First-principles data

Task: estimate the DFT-PBEsol result for rhombohedral Cd2Mg2S3Se [R3m, No. 160].
Answer: calculated band gap Eg 1.65 eV

Q: What does M06-SX give for GaAl2P2As [P3m1]?
A: The calculated band gap Eg is 2.11 eV.

Task: estimate the DFT-HSE06 result for tetragonal CdMg2SeTe2 [I-4m2, No. 119].
Answer: calculated band gap Eg 2.31 eV

Q: What does DFT-HSE06 give for YMnPb [P63/mmc] (on the lattice of ScMnPb)?
A: The calculated band gap Eg is 0.00 eV.

Task: estimate the DFT-PBEsol result for Cu3Sb [I4/mmm] (on the lattice of Ni3Sb).
Answer: calculated band gap Eg 0.00 eV

Task: estimate the DFT-HSE06 result for trigonal Hg5MnSe2Te4 [P3m1, No. 156] (remark: not the ground state).
Answer: calculated band gap Eg 0.00 eV

Task: estimate the DD-RSH-CAM+SOC result for BaI2 [I4/mmm].
Answer: calculated band gap Eg 5.46 eV

Task: estimate the DD-r2SCANH result for tetragonal Cs2ZnSnTe4 [I-42m, No. 121].
Answer: calculated band gap Eg 2.13 eV

Task: estimate the DFT-HSE06 result for cubic CoPSe [P2_13, No. 198].
Answer: calculated band gap Eg 1.68 eV

Q: What does evGW@r2SCAN give for orthorhombic GaAl2Bi3 [Imm2, No. 44] (on the lattice of GaAl2Sb3)?
A: The calculated band gap Eg is 0.46 eV.

Task: estimate the DFT-HSE06 result for chalcostibite CuSbS2 [Pnma].
Answer: calculated band gap Eg 1.59 eV
As measured, it has a band gap of 1.5 eV.

Task: estimate the HISS result for hexagonal ZrNbAlC [P6_3mc, No. 186].
Answer: calculated band gap Eg 0.00 eV

Q: What does GW (G0W0 from HSE06) give for trigonal CsCdTlCl6 [P312, No. 149]?
A: The calculated band gap Eg is 5.32 eV.

Task: estimate the DFT-HSE06 result for zinc-blende CdTe [F-43m] (at 3 GPa).
Answer: calculated band gap Eg 1.75 eV
Measurements on CdTe (zinc blende, F-43m) at ambient pressure find a band gap of 1.5 eV.

Task: estimate the HSE06+D3(BJ) result for Zr4Se3S5 [Cm].
Answer: calculated band gap Eg 0.93 eV

Q: What does DFT-HSE06 give for hexagonal InGaO3?
A: The calculated band gap Eg is 3.30 eV.
In the lab, InGaO3 (β-Ga2O3 type, C2/m) shows a band gap of 3.3 eV (approximate).

Q: What does evGW@r2SCAN give for orthorhombic H2HgNCl [Pmma, No. 51] (+0.5% uniaxial strain along [010])?
A: The calculated band gap Eg is 5.46 eV.

Task: estimate the DFT-HSE06 result for tetragonal K2GaF5 [P4/mmm, No. 123] (on the lattice of K2AlF5).
Answer: calculated band gap Eg 8.21 eV

Q: What does DFT (LDA) give for zinc-blende CuO?
A: The calculated band gap Eg is 0.00 eV.

Task: estimate the DD-r2SCANH result for rhombohedral Sr3In4O9 [R32, No. 155].
Answer: calculated band gap Eg 4.07 eV

Q: What does DFT-HSE06 give for orthorhombic Y2HfTi3Ir4 [C222, No. 21] (+0.8% uniaxial strain along [100])?
A: The calculated band gap Eg is 0.00 eV.

Task: estimate the DFT-HSE06 result for orthorhombic Ca2SiGeO6 [Pmc2_1, No. 26].
Answer: calculated band gap Eg 5.78 eV

Task: estimate the DFT-HSE06 result for tetragonal BaAgGa3 [I4mm, No. 107] (+0.8% biaxial strain in the (001) plane).
Answer: calculated band gap Eg 0.00 eV

Q: What does DFT (LDA) give for tetragonal RbCa4P2As [P4/mmm, No. 123]?
A: The calculated band gap Eg is 0.45 eV.